First-principles data

gallia (Ga2O3) (space group Pbcn), (010) facet, 7.5 Å thick film | DFT-LDA | computed smallest direct gap 0.997 eV [measured: bulk Ga2O3 (β, C2/m): smallest direct gap = 4.9 eV (ARPES)]
BaYCo4P4 (space group P4/mmm) | DFT (r2SCAN) | lattice constant a 3.734 Å | lattice constant c 11.15 Å
Rb3CrH6(110) slab (space group Fm-3m), 12.3 Å thick film | hybrid DFT (HSE06) | ionization potential 4.87 eV
W2Mo8Cr(100) slab (space group C2/m), 22.9 Å thick film | DFT-LDA (remark: doubtful: it includes the strain energy of another functional's geometry) | surface energy 4.03 J/m2
WPd5Pt3 (space group Imm2) | DFT (r2SCAN) | volume 15.1 Å³/atom
V5Mo2 (space group C2/m) | DFT (PBEsol) | bulk modulus 220 GPa
BaNiRuGe2 (space group I-4m2), Fe dopant on a Ru site (FeRu), 1-in-5 replacement | r2SCAN-L (remark: doubtful: it includes the strain energy of another functional's geometry) | substitution energy 0.79 eV
CdIn2GeAs4(100) slab (space group I-42m), 6.0 Å thick film | PBEsol+D3 | electron affinity 4.22 eV
Y4C5 (space group Pbam), Si dopant on a C site (SiC) (site 3 of 3), 1-in-20 replacement | PET-OMAD-S (machine-learned potential) | substitution energy 1.76 eV
BaPtIn5 (space group P4/mmm), neutral In vacancy (3-fold site), 28-atom cell, from the pure elements | PET-MAD-S 1.6 (machine-learned potential) | formation energy 0.74 eV
TiAuAl, (11-20) film, about 9 Å thick, with In for the outermost Al | DFT (r2SCAN) | density of states within about 0.2 eV of the Fermi level 0.881 states/eV per atom
scheelite-type YVO4 (space group I41/a), Ge substituting for V, 25% Ge | DFT (r2SCAN) | lattice constant a 5.035 Å | lattice constant c 11.19 Å | mean distance from the doped site to its 4 nearest neighbours 1.766 Å | change in volume per atom 0.164 %
Pt4PdNi5(110) slab (space group P4/mmm), 7.6 Å thick film | DFT (PBEsol) | surface energy 2.36 J/m2
TaNbRu5Co (space group P4/mmm) | DFT (r2SCAN) | density of states within about 0.4 eV of the Fermi level 1.060 states/eV per atom
Fe4CoSi, (101)-oriented film, roughly 11 angstroms thick, using the ordered phase's crystallographic axes, outermost iron atoms replaced by nickel | hybrid DFT (HSE06) | computed band gap 0.00 eV
Cu2SiSe4(101) slab (space group I-42m), 18.9 Å thick film | WC | density of states within about 0.2 eV of the Fermi level 0.739 states/eV per atom
gallium(I) tetrachloroaluminate (GaAlCl4) (space group P21/c), S dopant on a Cl site (SCl) (site 2 of 4), 1-in-16 replacement | hybrid DFT (HSE06) (remark: doubtful: the result may have an error that comes from the set-up or the analysis) | largest spin moment on one atom 0.276 μB
In8PAs3Sb4 (space group Pmm2), Sn dopant on an In site (SnIn) (site 8 of 8), 1-in-16 replacement | DFT-LDA (remark: doubtful: it includes the strain energy of another functional's geometry) | substitution energy 0.65 eV
In3GaTe2Se2 (space group Cm) | HSE06+D3 | lattice constant a 7.113 Å | lattice constant b 4.110 Å | lattice constant c 17.58 Å | density 5.394 g/cm³ | mean distance to the nearest neighbour 2.697 Å | mean distance from In to its 4 nearest neighbours 2.743 Å
TiNb2Mo5 (space group I4/mmm) | r2SCAN+rVV10 (remark: doubtful: it includes the strain energy of another functional's geometry) | energy of mixing from Ti3Mo5 and Nb3Mo5 in the Im-3m structure -6.089 meV/atom
ZrNbGa (space group I4/mmm) | DFT (PBEsol) | density of states within about 0.4 eV of the Fermi level 0.773 states/eV per atom
CsAgSe4(001) slab (space group P212121), 13.9 Å thick film | DFT (PBEsol) | surface energy 0.11 J/m2
TiPdNiGa(110) slab (space group F-43m), 4.2 Å thick film | DFT (r2SCAN) | surface energy 1.61 J/m2
Pt3Ti2NiAl9 (space group R3) | SevenNet-l3i5 (machine-learned potential) | shear modulus (Hill average) 30.82 GPa | Young's modulus (Hill average) 84.17 GPa | highest zone-centre vibration of the computed cell 359.6 cm⁻¹ | energy of mixing from PtNiAl3 and PtTiAl3 in the P3m1 structure 25.74 meV/atom | Poisson's ratio (Hill average) 0.365 | longitudinal speed of sound in a polycrystal 4.695 km/s